Calculations on a V_Al^0 center in LaYAl2O6 (#155) (40-atom cell, μi = μi(pure element)) with PBEsol (remark: doubtful: it includes the strain energy of another functional's geometry) yield a defect formation energy of 11.98 eV.
Calculations on a V_C^0 center (site 2 of 3) in TiTaNbC3 (#44) (30-atom cell, μi = μi(pure element)) with PET-OMAD-S (machine-learned potential) yield a defect formation energy of 0.61 eV.
With PET-OMAD-S (machine-learned potential), we obtain for a V_P^0 center in NbPS (#71) (30-atom cell, μi = μi(pure element)) a defect formation energy of 1.55 eV.
With PET-MAD-S 1.6 (machine-learned potential), we obtain for a Cu_i^0 center in CdZn2S2Se (#119) (30-atom cell, μi = μi(pure element)) a defect formation energy of 1.51 eV.
With LDA, we obtain for a V_Ti^0 center (site 1 of 3) in Ti4CN3 (#47) (32-atom cell, μi = μi(pure element)) a defect formation energy of 5.49 eV.
With PBEsol, we obtain for a V_Sr^0 center in Sr2HfSnO6 (#87) (30-atom cell, μi = μi(pure element)) a defect formation energy of 9.26 eV.
Calculations on a V_Sc^0 center (site 2 of 2) in YSc4N5 (#166) (30-atom cell, μi = μi(pure element)) with PET-OMat-S (machine-learned potential) yield a defect formation energy of 9.12 eV.
With PBE, we obtain for a neutral In vacancy (next to 4 P) in In2Al2P3As (R3m) (32-atom cell, from the pure elements) (remark: doubtful) a defect formation energy of 3.89 eV.
With MACE-MPA-0 (machine-learned potential), we obtain for a V_Hf^0 center in HfZrC2 (#123) (32-atom cell, μi = μi(pure element)) a defect formation energy of 8.18 eV.
Calculations on a V_O^0 center in BNbO4 (#141) (36-atom cell, μi = μi(pure element)) with optB86b-vdW (remark: doubtful: it includes the strain energy of another functional's geometry) yield a defect formation energy of 5.18 eV.
Calculations on an As_Bi^0 center in InGaAsBi (#160) (28-atom cell, μi = μi(pure element)) with LDA (remark: doubtful: it includes the strain energy of another functional's geometry) yield a defect formation energy of -0.18 eV.
With r2SCAN, we obtain for a Ta_Hf^0 center in HfTa3C4 (#221) (32-atom cell, μi = μi(pure element)) (remark: doubtful) a defect formation energy of 0.91 eV.